Calculated properties

crystal, symmetry, system, method, remark, result
lutetium sodium gallium sulfide LuNa2GaS4, #82, on the lattice of LuAg2GaS4, HSE06 hybrid DFT, -, avg. NN distance rNN 2.381 Å; average Na-site bond length (4 nearest neighbors) 2.630 Å
Ga4NAs2Sb, #121, -, DFT (PBEsol), -, atomic volume 20 A^3/atom
MnRh2Ga intermetallic, #225, -0.75% uniaxial strain along [001], r²SCAN+rVV10, -, DOS within ~0.2 eV of EF 0.587 states/eV per atom; average band velocity magnitude at EF 3.087 10⁵ m/s; spin polarisation near the Fermi level 65.23 %; maximum site-projected spin moment 3.808 Bohr magnetons; strain energy per atom 0.451 meV per atom; uniaxial stress (tension positive) -1.474 GPa
lanthanum nickel zinc germanide LaNiZnGe, #160, -, r2SCAN meta-GGA, -, atomic volume 20 A^3/atom
Pt2CuAl, Pmmm, -, HSE06 hybrid DFT, -, DOS within ~0.2 eV of EF 0.174 states/eV per atom; average band velocity magnitude at EF 11.16 10⁵ m/s
Sr4TeSe3, Pmmm, -, r²SCANh+SOC, -, computed direct band gap 2.769 eV
Ti5Pt intermetallic, #65, -, r2SCAN meta-GGA, -, DOS within ~0.2 eV of EF 1.179 states/eV per atom; polycrystalline shear modulus in the Voigt-Reuss-Hill approximation 42.61 GPa; E_VRH 116.1 GPa; Poisson's ratio from the Hill-averaged bulk and shear moduli 0.362; polycrystalline longitudinal sound velocity 5.184 km/s; transverse sound velocity vt of the polycrystalline aggregate 2.411 km/s
BaAu2SiSe2Te2, C2, -, r²SCAN+D3(BJ)-ATM, -, enthalpy of formation -0.7 eV per atom
MoPd3 intermetallic, #194, -, HSE12s, -, computed band gap Eg 0.0 eV
ordered Ga0.8Al0.2As, #44, -, DFT (PBEsol), without LO-TO splitting, highest Γ-point phonon frequency 358 cm-1
HfAg2BaSe2S2, #5, -, DFT (PBEsol), -, mean nearest-neighbour (NN) distance of selenium for a coordination number of 2 2.515 Å; mean nearest-neighbour (NN) distance of sulfur for a coordination number of 2 2.417 Å
VRuIrGa intermetallic, #216, -, HSE06 hybrid DFT, -, incompressibility 272 GPa